Compound & System & Functional & Remark & log10 of the rate constant from the adsorbed state in s⁻¹ at 250 °C \\
\hline
amorphous SiO2 with 4.1 OH per nm² & reaction O-H* + RuO4 → O-RuO3(OH)* at a full inhibitor layer of trimethoxy(propyl)silane (bound by Si(nPr)(OMe)3 + H* → SiC5H13O2* + CH4O; 2.8 per nm²), 1.45 nm² cell, gas at 10 Pa & transition-state theory on optB88-vdW//r2SCAN+rVV10 & not checked against measurements; an unconfirmed saddle; one patch of a glass that a learned potential made; the slab has a lower form; with estimated vibrations & -6.2 \\